Q: What does r²SCAN give for Sc4CPS2 [P2/m]?
A: The shear modulus of elasticity is 83.4 GPa, the Young's modulus is 201 GPa, the Poisson ratio is 0.21, the ρ_calc is 3.54 g/cc, the bulk modulus (K) is 115 GPa and the universal anisotropy index (5G_V/G_R + K_V/K_R − 6) is 0.12.

Q: What does r²SCAN give for YCoAl11 [C2/m]?
A: The shear modulus of elasticity is 43.5 GPa, the Young's modulus is 114 GPa, the Poisson ratio is 0.31, the ρ_calc is 3.49 g/cc, the bulk modulus (K) is 95.8 GPa and the universal anisotropy index (5G_V/G_R + K_V/K_R − 6) is 0.47.

Experiment gives Tl3VS4 (I-43m) a density of 6.24 g/cm³ (cubic).
Task: estimate the r²SCAN+rVV10 result for Tl3VS4 [I-43m].
Answer: shear modulus of elasticity 8.6 GPa, Young's modulus 23.6 GPa, Poisson ratio 0.37, ρ_calc 6.23 g/cc, bulk modulus (K) 30.0 GPa and universal anisotropy index (5G_V/G_R + K_V/K_R − 6) 5.0

In experiments on Cs2Mn(SO4)2·6H2O (P21/c), the density is 2.7375 g/cm³ (Tutton salt, 293 K).
Task: estimate the r²SCAN+U result for Cs2Mn(SO4)2·6H2O [P21/c].
Answer: shear modulus of elasticity 8.8 GPa, Young's modulus 23.6 GPa, Poisson ratio 0.34, ρ_calc 2.78 g/cc, bulk modulus (K) 24.8 GPa and universal anisotropy index (5G_V/G_R + K_V/K_R − 6) 0.84

Task: estimate the r²SCAN result for YAuO [P4/nmm].
Answer: shear modulus of elasticity 32.6 GPa, Young's modulus 88.0 GPa, Poisson ratio 0.35, ρ_calc 9.39 g/cc, bulk modulus (K) 97.1 GPa and universal anisotropy index (5G_V/G_R + K_V/K_R − 6) 1.4

Task: estimate the r²SCAN+rVV10 result for (C2H10N2)(C4H2O4) [P-1].
Answer: shear modulus of elasticity 8.2 GPa, Young's modulus 22.5 GPa, Poisson ratio 0.37, ρ_calc 1.54 g/cc, bulk modulus (K) 24.3 GPa and universal anisotropy index (5G_V/G_R + K_V/K_R − 6) 8.1

Q: What does r²SCAN give for MgZr4Rh5 [P4/mmm]?
A: The shear modulus of elasticity is 31.5 GPa, the Young's modulus is 88.5 GPa, the Poisson ratio is 0.41, the ρ_calc is 8.73 g/cc, the bulk modulus (K) is 156 GPa and the universal anisotropy index (5G_V/G_R + K_V/K_R − 6) is 2.4.

Task: estimate the r²SCAN result for BaAg2PdF6 [C2/m].
Answer: shear modulus of elasticity 16.1 GPa, Young's modulus 44.4 GPa, Poisson ratio 0.38, ρ_calc 5.91 g/cc, bulk modulus (K) 53.6 GPa and universal anisotropy index (5G_V/G_R + K_V/K_R − 6) 1.3